DFT results

Calculations on HfTa₂CN₂ (space group P3̄m1, trigonal) with PBEsol yield an E_form of -1.27 eV atom⁻¹.
With PBEsol, we obtain for Zn2SeTe (space group P3m1) (+1% biaxial strain in the (0001) plane) a lattice constant a of 4.168 Å, a c lattice constant of 6.745 Å, a theoretical density of 5.521 g/cm3, a mean distance to the closest neighbouring atom of 2.497 Å, a distance from tellurium to the closest atom in its first coordination shell of 2.588 Å and a distance from Te to its farthest first-shell neighbor of 2.627 Å.
With GFN1-xTB (tight binding), we obtain for SnSi₃Ge₄ (space group I2₁2₁2₁, orthorhombic) a relative energy E_rel (reference: P4̄m2 ordering) of -13.38 meV per atom.
With HSE06, we obtain for MnSbS₃ (space group R3̄, rhombohedral) (-2.4% biaxial strain in the (0001) plane) a magnetic moment per atom of 0.00 Bohr magnetons per atom.
With LDA, we obtain for copper stannate (space group R3̄, rhombohedral) (on the lattice of MnSnO3) a magnetic moment per atom of 0.00 Bohr magnetons per atom.
With GFN1-xTB (tight binding), we obtain for B2NP (space group R3m) (+0.8% uniaxial strain along [0001]) an average volume per atom of 9.0 Å^3/atom.
With PBE0@PBE, we obtain for CdZnGa₄O₈ (space group F4̄3m, cubic) a calculated bandgap energy of 4.36 eV.
Calculations on gold difluoride (space group Pbca, orthorhombic) with rev-vdW-DF2 yield a calculated bandgap energy of 0.00 eV.